Computed values

| Formula | Symmetry | Theory | Bulk modulus [GPa] |
|---|---|---|---|
| Hf2Mo2CN3 | P4/mmm | SevenNet-0 (machine-learned potential) | 306 |
| CaLi2Sn2Sr | P-3m1 | DFT (PBEsol) | 33 |